First-principles data

TASK on r2SCAN geometries run on Mg-substituted GaAs (F-43m, Ga-site dopant fraction 6.25%, dopant concentration 1.4×10²¹ cm⁻³), periodic charge-neutral doping, pristine r2SCAN lattice constants, SOC not included (remark: not checked against measurements) finished: no. of itinerant holes per dopant atom = 1
HSE06 on r2SCAN geometries run on In-substituted SiGe (F-43m, Si-site dopant fraction 6.25%, dopant concentration 1.5×10²¹ cm⁻³), ordered alloy, neutral dopants in a periodic supercell, undoped r2SCAN lattice parameters, without SOC (remark: not checked against measurements) finished: no. of itinerant holes per dopant atom = 1, calculated band gap of the pristine host = 1.091 eV
LAK on r2SCAN geometries run on InAs (space group F-43m) doped with 5.6×10²⁰ cm⁻³ Be occupying 3.12% of the In sublattice, neutral dopants in a periodic supercell, lattice constants fixed at the undoped r2SCAN+rVV10 values, without SOC (remark: not checked against measurements) finished: no. of itinerant holes per dopant atom = 1
r2SCAN meta-GGA run on SiGe (space group F-43m) doped with 3.7×10²⁰ cm⁻³ Al occupying 1.56% of the Si sublattice, ordered alloy, neutral dopants in a periodic supercell, undoped r2SCAN lattice parameters, without SOC (remark: not checked against measurements) finished: no. of itinerant holes per dopant atom = 1
r2SCAN meta-GGA run on InAs (F-43m) with Ge on 1.56% of the As sites (2.8×10²⁰ cm⁻³), periodic array of neutral dopants, at the undoped r2SCAN+rVV10 lattice, no spin-orbit coupling (remark: not checked against measurements) finished: no. of itinerant holes per dopant atom = 1
TASK on r2SCAN+rVV10 geometries run on 2H-MoSe2 (P63/mmc) doped on the Mo site to V/(V + Mo) = 12.5% (2.0×10²¹ cm⁻³), bulk layered compound, periodic impurities in the neutral charge state, lattice vectors from r2SCAN+rVV10 before doping, SOC off (remark: not checked against measurements; one dopant per cell can't show mixed charge states) finished: no. of itinerant holes per dopant atom = 1
LAK on r2SCAN geometries run on SiGe (F-43m) with B on 6.25% of the Ge sites (1.5×10²¹ cm⁻³), ordered alloy, periodic array of neutral dopants, at the undoped r2SCAN lattice, no spin-orbit coupling (remark: not checked against measurements) finished: no. of itinerant holes per dopant atom = 1
r2SCAN meta-GGA run on Be-substituted InAs (F-43m, In-site dopant fraction 6.25%, dopant concentration 1.1×10²¹ cm⁻³), neutral dopants in a periodic supercell, lattice constants fixed at the undoped r2SCAN+rVV10 values, without SOC (remark: not checked against measurements) finished: no. of itinerant holes per dopant atom = 1
r2SCAN meta-GGA run on Si3Ge (P-4m2) doped with boron to 2.5×10²⁰ cm⁻³ (2.08% of the germanium sites), ordered alloy, neutral dopants in a periodic supercell, undoped r2SCAN lattice parameters, without SOC (remark: not checked against measurements) finished: no. of itinerant holes per dopant atom = 1
r2SCAN meta-GGA run on InP (space group F-43m) doped with 6.1×10²⁰ cm⁻³ Be occupying 3.12% of the In sublattice, neutral dopants in a periodic supercell, lattice constants fixed at the undoped r2SCAN+rVV10 values, without SOC (remark: not checked against measurements) finished: no. of itinerant holes per dopant atom = 1
r2SCAN on r2SCAN+rVV10 geometries run on 2H-WS2:Ta (P63/mmc, [Ta] = 7.7×10²⁰ cm⁻³, 4.17% of W sites), bulk layered compound, periodic impurities in the neutral charge state, lattice vectors from r2SCAN+rVV10 before doping, SOC off (remark: not checked against measurements) finished: no. of itinerant holes per dopant atom = 1
LAK on r2SCAN geometries run on germanium (space group Fd-3m) substitutionally doped with aluminum to 3.4×10²⁰ atoms/cm³ (0.781 atomic percent), neutral dopants in a periodic supercell, undoped r2SCAN lattice parameters, without SOC, CBM taken at L (remark: not checked against measurements) finished: no. of itinerant holes per dopant atom = 1
HSE06 on r2SCAN+rVV10 geometries run on 2H-MoS2 (P63/mmc) doped on the Mo site to V/(V + Mo) = 12.5% (2.3×10²¹ cm⁻³), bulk layered compound, periodic impurities in the neutral charge state, lattice vectors from r2SCAN+rVV10 before doping, SOC off (remark: not checked against measurements) finished: no. of itinerant holes per dopant atom = 1, calculated band gap of the pristine host = 1.489 eV
r2SCAN meta-GGA run on Si-substituted InP (F-43m, P-site dopant fraction 6.25%, dopant concentration 1.2×10²¹ cm⁻³), neutral dopants in a periodic supercell, lattice constants fixed at the undoped r2SCAN+rVV10 values, without SOC (remark: not checked against measurements) finished: no. of itinerant holes per dopant atom = 1
TASK on r2SCAN geometries run on SiGe (F-43m) with Tl on 6.25% of the Ge sites (1.5×10²¹ cm⁻³), ordered alloy, periodic array of neutral dopants, at the undoped r2SCAN lattice, no spin-orbit coupling (remark: not checked against measurements) finished: no. of itinerant holes per dopant atom = 1
LAK on r2SCAN+rVV10 geometries run on 2H-WSe2:P (P63/mmc, [P] = 5.0×10²⁰ cm⁻³, 1.56% of Se sites), bulk layered compound, periodic impurities in the neutral charge state, lattice vectors from r2SCAN+rVV10 before doping, SOC off (remark: not checked against measurements) finished: no. of itinerant holes per dopant atom = 1
TASK on r2SCAN geometries run on Si3Ge (P-4m2) with Ga on 1.04% of the Si sites (3.8×10²⁰ cm⁻³), ordered alloy, periodic array of neutral dopants, site beside 2 Si and 2 Ge, at the undoped r2SCAN lattice, site symmetry mm2, no spin-orbit coupling (remark: not checked against measurements; another form is close in energy, and other methods may prefer it) finished: no. of itinerant holes per dopant atom = 1
TASK on r2SCAN geometries run on germanium (space group Fd-3m) substitutionally doped with gallium to 3.4×10²⁰ atoms/cm³ (0.781 atomic percent), neutral dopants in a periodic supercell, undoped r2SCAN lattice parameters, without SOC, CBM taken at L (remark: not checked against measurements) finished: no. of itinerant holes per dopant atom = 1
LAK on r2SCAN+rVV10 geometries run on 2H-WS2 (P63/mmc) with Nb on 12.5% of the W sites (2.3×10²¹ cm⁻³), bulk layered crystal, periodic array of neutral dopants, at the undoped r2SCAN+rVV10 lattice, no spin-orbit coupling (remark: not checked against measurements) finished: no. of itinerant holes per dopant atom = 1
TASK on r2SCAN geometries run on Zn-doped GaN (P63mc, 1.39% of Ga sites substituted, 6.1×10²⁰ cm⁻³), periodic charge-neutral doping, pristine r2SCAN lattice constants, SOC not included (remark: not checked against measurements) finished: no. of itinerant holes per dopant atom = 1
r2SCAN meta-GGA run on Zn-doped GaN (P63mc, 2.08% of Ga sites substituted, 9.2×10²⁰ cm⁻³), periodic charge-neutral doping, pristine r2SCAN lattice constants, SOC not included (remark: not checked against measurements) finished: no. of itinerant holes per dopant atom = 1
r2SCAN meta-GGA run on Ge (Fd-3m) with Tl on 0.781% of the Ge sites (3.4×10²⁰ cm⁻³), periodic array of neutral dopants, at the undoped r2SCAN lattice, no spin-orbit coupling, conduction band edge taken at L (remark: not checked against measurements) finished: no. of itinerant holes per dopant atom = 1
r2SCAN meta-GGA run on SiGe (F-43m) with B on 3.7% of the Si sites (8.7×10²⁰ cm⁻³), ordered alloy, periodic array of neutral dopants, at the undoped r2SCAN lattice, no spin-orbit coupling (remark: not checked against measurements) finished: no. of itinerant holes per dopant atom = 1
LAK on r2SCAN+rVV10 geometries run on 2H-MoSe2:Nb (P63/mmc, [Nb] = 6.7×10²⁰ cm⁻³, 4.17% of Mo sites), bulk layered compound, periodic impurities in the neutral charge state, lattice vectors from r2SCAN+rVV10 before doping, SOC off (remark: not checked against measurements) finished: no. of itinerant holes per dopant atom = 1
r2SCAN meta-GGA run on SiGe (space group F-43m) doped with 8.7×10²⁰ cm⁻³ Al occupying 3.7% of the Si sublattice, ordered alloy, neutral dopants in a periodic supercell, undoped r2SCAN lattice parameters, without SOC (remark: not checked against measurements) finished: no. of itinerant holes per dopant atom = 1
TASK on r2SCAN geometries run on SiGe (F-43m) with In on 1.56% of the Ge sites (3.7×10²⁰ cm⁻³), ordered alloy, periodic array of neutral dopants, at the undoped r2SCAN lattice, no spin-orbit coupling (remark: not checked against measurements) finished: no. of itinerant holes per dopant atom = 1
HSE06 on r2SCAN geometries run on Si3Ge (P-4m2) doped with boron to 7.5×10²⁰ cm⁻³ (2.08% of the silicon sites), ordered alloy, periodic array of neutral dopants, site beside 4 Si, at the undoped r2SCAN lattice, site symmetry -42m, no spin-orbit coupling (remark: not checked against measurements; another form is close in energy, and other methods may prefer it) finished: no. of itinerant holes per dopant atom = 1
r2SCAN on r2SCAN+rVV10 geometries run on 2H-MoS2:V (P63/mmc, [V] = 7.7×10²⁰ cm⁻³, 4.17% of Mo sites), bulk layered compound, periodic impurities in the neutral charge state, lattice vectors from r2SCAN+rVV10 before doping, SOC off (remark: not checked against measurements) finished: no. of itinerant holes per dopant atom = 1
r2SCAN meta-GGA run on P63mc 4H-SiC with 2.08% Ga occupancy of the Si sublattice (1.0×10²¹ cm⁻³), r2SCAN cell dimensions of the dopant-free crystal, periodic neutral dopants, h site 4-fold coordinated by C, local point group 3m, spin-orbit effects excluded (remark: not checked against measurements; another form is close in energy, and other methods may prefer it) finished: no. of itinerant holes per dopant atom = 1
TASK on r2SCAN+rVV10 geometries run on 2H-MoSe2:Ta (P63/mmc, [Ta] = 3.2×10²⁰ cm⁻³, 2% of Mo sites), bulk layered compound, periodic impurities in the neutral charge state, lattice vectors from r2SCAN+rVV10 before doping, SOC off (remark: not checked against measurements) finished: no. of itinerant holes per dopant atom = 1
LAK on r2SCAN geometries run on InAs (space group F-43m) doped with 5.6×10²⁰ cm⁻³ Cd occupying 3.12% of the In sublattice, neutral dopants in a periodic supercell, lattice constants fixed at the undoped r2SCAN+rVV10 values, without SOC (remark: not checked against measurements) finished: no. of itinerant holes per dopant atom = 1
HSE06 on r2SCAN geometries run on Si3Ge (P-4m2) doped with aluminum to 3.8×10²⁰ cm⁻³ (3.12% of the germanium sites), ordered alloy, neutral dopants in a periodic supercell, undoped r2SCAN lattice parameters, without SOC (remark: not checked against measurements) finished: no. of itinerant holes per dopant atom = 1, calculated band gap of the pristine host = 0.905 eV